Formula, Symmetry, Functional, Remark, Result
Li2ZnSnS3Se, P1, DFT-PBEsol, -, volume per atom 21.7 Å^3/atom
Mn3ZnO4, P-43m, DFT-HSE06, not the ground state, Voigt–Reuss–Hill shear modulus 30.30 GPa; aggregate Young's modulus Y (VRH) 84.24 GPa; highest Gamma-point phonon wavenumber of the calculated cell 521.0 cm⁻¹; max. atomic spin moment ms 4.291 μB; formation energy referenced to the F-43m phases of ZnO and MnO -7.154 meV atom⁻¹; isotropic Poisson ratio (VRH) 0.390